Calculations on a Ge atom (bonded to 3 O at 1.76 Å and 1 Ge at 2.42 Å; 0.3 Å into the amorphous GeO2 from the interface) in a stack of GeO2-on-germanium system with (001) substrate orientation with HSE06 (remark: one small model of the interface) yield an intrinsic-atomic-orbital (IAO) charge of Ge (ground state) of 1.30 e.